B$_{2}$MoNi (010) [P2$_{1}$/m], film 4.5 angstroms in thickness; HSE06 hybrid DFT; work function: 4.94 eV
Ir$_{2}$RuY$_{4}$ (10$\bar{1}$1) [R$\bar{3}$m], film 8.1 angstroms in thickness; HSEsol; work function: 2.68 eV
AgHfMgZr, (110) slab, thickness t ≈ 9 Å; DFT (PBEsol); work function: 3.84 eV
AgCuS$_{6}$ [C2/m], two-dimensional crystal, 1L nanosheet; TM; work function: 5.03 eV